Computed values

HSE06-D3(BJ)//r²SCAN+rVV10 predicts that the etch step (*Si)SiHCl2 + HF(g) → *SiH + SiHCl2F(g) (HF breaking the last Si-Si back bond) on H/Si(111) at a coverage of one H on every top-layer Si atom (1.15 nm² surface cell) (remark: its k-points omit Γ, so the gap may be too wide) has a lowest unoccupied level of the slab (after the step, with any gaseous product gone, relative to vacuum) of -3.42 eV.